Simulation summary

Formula & Symmetry & System & Method & Remark & Result \\
\hline
cubic ZrCu$_{2}$Cd & Fm$\bar{3}$m, #225 & DFT-r2SCAN optimised crystal structure & LAK + Boltzmann transport with a constant relaxation time & the same calculation in r2SCAN missed its lab check on Hall coefficients for a constant mean free path & normal Hall coefficient at 295 K (low field, negative for n-type conduction) 0.933 ×10⁻¹⁰ m³/C \\
hexagonal Ge & P6$_{3}$/mmc, #194 & substitutional Sn on the Ge site at the I3 (T2) (0001) stacking fault, q = 0, with respect to the same defect in the bulk & HSE06 on r2SCAN geometries (VASP) & not checked against measurements & site energy at 1.2 Å from the fault center (hexagonal stacking) 0.010 eV; site energy at 2.1 Å from the fault center (cubic stacking) 0.026 eV \\
monoclinic ZrO2 & P21/c & Hf migration by the interstitial mechanism, path: the lowest for long-range travel along one line, charge +4 & DFT-PBEsol & not checked against measurements & migration energy barrier 2.08 eV \\
tetragonal CaNi$_{2}$Ge$_{2}$ & I4/mmm, #139 & - & DFT-r2SCAN & - & a 4.048 angstrom; unit cell dimension c 9.981 angstrom \\